According to B3LYP-D4/C-PCM, the second transition state in the aqueous cleavage of the Ge-O bond of Ge(OH)3-OSiH3 (a cluster model of SiGe's oxide) by HF2⁻ (4 further explicit waters, etchant at 1 mol/L, associative path; at this point: Ge-O breaks and H transfer) has an interatomic distance r(Ge-O) for the bond to the departing group of 2.224 Å and an imaginary frequency (absolute value) of 60 cm⁻¹. According to rev-vdW-DF2//r²SCAN+rVV10, the etch step (*Si)2(*SiI)SiI + F2(g) → (*Si)2SiIF + *SiIF (F2 breaking the Si-Si dimer bond) on I-terminated Si(100)-(2×1) (one I per dimer atom) (1.18 nm² slab model) (remark: not checked against measurements; a ligand bridges two atoms, which the equation doesn't show; includes the strain of a crowded layer) has a ΔE (separated reactants → product) of -5.79 eV.